Calculated properties

r2SCAN run on InRbPo (Cmcm, #63), (0 0 1) surface plane, d_slab = 11.0 Å finished: average nearest-neighbor distance = 3.291 Å, separation of the film's two opposite outermost atomic planes = 8.684 Å, minimum interatomic distance = 3.042 Å
r2SCAN run on Cs2CuAgCrTe4 (Cm) finished: mean density of states in a window of roughly ±0.4 eV centred on EF = 0.407 states/eV per atom, spin polarization P close to the Fermi level = 13.11 %, maximum local spin moment = 3.375 μ_B, E_mix (ref. Cs₂Cu₂CrTe₄ and Cs₂Ag₂CrTe₄, both C2/m) = 12.47 meV per atom
HSE06 run on AlRbPH (P6₃mc, #186), (112̄0) surface plane, d_slab = 9.9 Å finished: surface energy γ = 0.48 J m-2
HSE06 run on SnPtTa₆ (Pm3̄, #200), neutral Pt(Sn) defect, 32-atom supercell, referenced to the pure elements (remark: doubtful: it includes the strain energy of another functional's geometry) finished: defect formation enthalpy ΔHf = -2.07 eV
BLYP+U run on CrAs₂ (Cmc2₁, #36) finished: computed smallest valence-to-conduction band gap at the same k-point = 0.399 eV
OFR2 run on Zr5AgSn3 (P63/mcm), Au substituting for Ag, 1 in 4 finished: mean density of states in a window of roughly ±0.4 eV centred on EF = 0.750 states/eV per atom
r2SCAN+rVV10 run on MnSb2O6 (P-31m), (11-20) surface, 5.2 Å film (remark: doubtful: it includes the strain energy of another functional's geometry) finished: surface energy γ = 1.70 J m-2
MACE-MPA-0+D3(BJ) (machine-learned potential) run on La2GeBr2 (C2/m) finished: atomic volume = 34.0 A^3/atom
r2SCAN run on Nb₄Ta₃Zr (P4/mmm, #123), Na(Zr) defect, on 1 of 4 sublattice sites finished: mean density of states in a window of roughly ±0.4 eV centred on EF = 1.326 states/eV per atom
PBEsol run on Y3AuAl3Ge2 (P-62m) finished: E_form = -0.79 eV per atom
MACE-MPA-0 (machine-learned potential) run on GaIn₈ (I4/mmm, #139) (remark: doubtful: it relaxed to a cell whose proportions differ from the given one's by over 8%) finished: VRH shear modulus G = 4.37 GPa, modulus of elasticity (Hill average) = 12.57 GPa, second-order elastic constant C11 = 40.34 GPa, second-order elastic constant C12 = 27.71 GPa, second-order elastic constant C13 = 31.74 GPa, second-order elastic constant C33 = 37.49 GPa
LDA run on SnPtS3Te (Cm), P substituting for Te (site 1 of 2), 1 in 4 finished: mean density of states in a window of roughly ±0.4 eV centred on EF = 0.232 states/eV per atom
HSE06 run on BiPtLa (P6₃mc, #186), (112̄0) surface plane, d_slab = 7.1 Å finished: computed smallest valence-to-conduction band gap at the same k-point = 0.239 eV
PBEsol run on W₄VTa₃ (P4/mmm, #123), (1 1 0) surface plane, d_slab = 6.7 Å finished: surface energy γ = 3.20 J m-2
r2SCAN run on HfVO4 (P2/c), neutral O vacancy (4-fold site), 24-atom cell, from the pure elements finished: defect formation enthalpy ΔHf = 5.18 eV
HSEsol run on KClF₂ (R3̄m, #166), (112̄0) surface plane, d_slab = 8.6 Å finished: electron affinity (EA) = 2.35 eV